La6PdCl11 in C2/m
functional: r2SCAN+rVV10
average Bader charge of La: 1.78 e
average Bader charge of Pd: -2.21 e
average Bader charge of Cl: -0.77 e

Cs4Fe3F10 in Cmce
functional: r2SCAN+U
average Bader charge of Cs: 0.92 e
average Bader charge of Fe: 1.56 e
average Bader charge of F: -0.84 e

Tl2YP2S7 in C2/c
functional: r2SCAN+rVV10
average Bader charge of Tl: 0.69 e
average Bader charge of Y: 2.04 e
average Bader charge of P: 1.51 e
average Bader charge of S: -0.92 e

Pt8Sn in I4/mmm
functional: r²SCAN
average Bader charge of Pt: -0.17 e
average Bader charge of Sn: 1.33 e

MoRh4Pt4 in P1
functional: r²SCAN
average Bader charge of Mo: 1.21 e
average Bader charge of Rh: 0.04 e
average Bader charge of Pt: -0.34 e

MnAu2 in Cmcm
functional: r²SCAN
average Bader charge of Mn: 1.02 e
average Bader charge of Au: -0.51 e

Pr2OSe2 in P21/c
functional: r²SCAN
average Bader charge of Pr: 2.00 e
average Bader charge of O: -1.41 e
average Bader charge of Se: -1.30 e

Sc3Au2Zn4 in C2/m
functional: r²SCAN
average Bader charge of Sc: 1.59 e
average Bader charge of Au: -1.62 e
average Bader charge of Zn: -0.38 e

Cu2SiSe3 in Cc
functional: r²SCAN
average Bader charge of Cu: 0.42 e
average Bader charge of Si: 1.96 e
average Bader charge of Se: -0.94 e

HfZrMn4 in P63mc
functional: r²SCAN
average Bader charge of Hf: 1.07 e
average Bader charge of Zr: 1.18 e
average Bader charge of Mn: -0.56 e

C14H11ClN4O2S in P-1
functional: r2SCAN+rVV10
average Bader charge of C: 0.22 e
average Bader charge of H: 0.19 e
average Bader charge of O: -1.39 e
average Bader charge of N: -1.32 e
average Bader charge of S: 3.12 e
average Bader charge of Cl: -0.23 e

MnPtSbO6 in C2/c
functional: r2SCAN+U
average Bader charge of Mn: 1.90 e
average Bader charge of Pt: 1.66 e
average Bader charge of Sb: 3.03 e
average Bader charge of O: -1.10 e

ZrAl2Si in I4/mmm
functional: r²SCAN
average Bader charge of Zr: 1.07 e
average Bader charge of Al: 0.10 e
average Bader charge of Si: -1.28 e

Rb3NdBi2S6 in C2/m
functional: r2SCAN+rVV10
average Bader charge of Rb: 0.80 e
average Bader charge of Nd: 1.96 e
average Bader charge of Bi: 1.38 e
average Bader charge of S: -1.19 e

Ba6PSe4 in Cmcm
functional: r2SCAN+rVV10
average Bader charge of Ba: 1.30 e
average Bader charge of P: -1.96 e
average Bader charge of Se: -1.46 e

Hf3Mn3Ge2Si in P-62m
functional: r²SCAN
average Bader charge of Hf: 1.45 e
average Bader charge of Mn: 0.12 e
average Bader charge of Ge: -1.69 e
average Bader charge of Si: -1.31 e

CuZrS3 in P21/m
functional: r²SCAN
average Bader charge of Cu: 0.74 e
average Bader charge of Zr: 2.14 e
average Bader charge of S: -0.96 e

Au2InSb in P-6m2
functional: r²SCAN
average Bader charge of Au: -0.59 e
average Bader charge of In: 0.81 e
average Bader charge of Sb: 0.37 e

ScPd2Cu in Fm-3m
functional: r²SCAN
average Bader charge of Sc: 1.65 e
average Bader charge of Pd: -0.81 e
average Bader charge of Cu: -0.03 e

Zr4P3S in R-3m
functional: r²SCAN
average Bader charge of Zr: 1.72 e
average Bader charge of P: -1.81 e
average Bader charge of S: -1.47 e

Sr3InGa in C2/m
functional: r²SCAN
average Bader charge of Sr: 1.19 e
average Bader charge of In: -1.94 e
average Bader charge of Ga: -1.63 e

Y2PdIn3 in Pmm2
functional: r²SCAN
average Bader charge of Y: 1.61 e
average Bader charge of Pd: -1.21 e
average Bader charge of In: -0.67 e

Zr4Pd2O in Fd-3m
functional: r²SCAN
average Bader charge of Zr: 1.36 e
average Bader charge of Pd: -1.97 e
average Bader charge of O: -1.49 e

CuAgGa2 in R3m
functional: r²SCAN
average Bader charge of Cu: -0.10 e
average Bader charge of Ag: -0.14 e
average Bader charge of Ga: 0.12 e